Computed values

compound  symmetry  case  functional  remark  quadrupole coupling constant e²qQ/h for ⁵¹V [MHz]  electric field gradient asymmetry parameter
4H-SiC  #186  substitutional boron impurity at the carbon site neighboring a substitutional vanadium impurity at the silicon site, 4H polytype, charge -1, spin 1/2, on the quasi-cubic site of C and the quasi-cubic site of Si, about Cs symmetry, nucleus: V with 3 C at 1.97 to 1.98 Å and 1 B at 2.00 Å, part of the defect and with the most spin  HSE06  not checked against measurements; a mean over unlike nuclei or directions; sensitive to the k-mesh  -6.89  0.37